First-principles data

Y4Ag3Au [P4/mmm]; r²SCAN; states at Fermi level with spin-orbit coupling: 0.54 per eV per atom